According to GGA-PBE, CoFe3 (space group #123) ((001) biaxial strain, ε = +1.5%) has a net magnetization of 2.32 μ_B/atom. In the lab, unstrained CoFe3 (phase not stated) shows a saturation moment per atom of 2.5 μB (approximate peak value of Fe-Co alloys near this composition).